Calculated properties

one carbon atom introduced into the amorphous Ta75Si25 structure, mean over cells | r2SCAN (remark: not checked against measurements; the glass itself settled at a site, which makes this unsure; a most stable site has a host atom moved to another place, and a lower one may have been missed; a learned potential made the glass) | ZPE correction to the diffusion activation energy -0.03 eV
adsorbate-free Co (0001) facet, O atom (bonded to 2 O) of intact adsorbed O3, coverage 1.19 per nm² | r2SCAN on r2SCAN+rVV10 geometries (remark: at best metastable, as a reacted form is lower) | ground-state Bader charge of O 0.02 e | net Bader charge of the core-ionized oxygen atom, core-hole charge included -0.02 e | ground-state local spin moment of O 0.12 μ_B | spin moment on the oxygen atom in the core-hole final state -0.02 μ_B | extra electrons in the adsorbate's Bader volumes with the core hole relative to the ground state (overestimate of charge transfer) 0.89
amorphous In-Ga oxide (In:Ga = 1:5), Ga atom (bonded to 4 O; 2.55 Å from the defect) at interstitial H (charge +1; as a hydroxyl; nearest metals Ga at 2.3 Å, Ga at 2.5 Å, Ga at 2.6 Å, Ga at 2.7 Å and Ga at 2.9 Å) | LAK on r2SCAN geometries (remark: such values missed their lab check; a learned potential made the glass) | NQCC C_Q for Ga-71 8.2 MHz
a shorted capacitor of polar (Pca21) Hf0.5Zr0.5O2 (001) between O-ended RuO2(100) electrodes, 8 cation planes thick, ordered alloy, rutile RuO2 strained to fit the film, abrupt single-domain model, polarization counted from cubic fluorite, with 1/2 O added and 1/2 H added for each outermost cation at its top interface, polarized away from the top interface | TASK on r2SCAN+rVV10 geometries (remark: not checked against measurements; sensitive to spin; the film became distorted at an interface) | E⊥ in the film (normal to the film plane, negative if opposing P) -10.3 MV/cm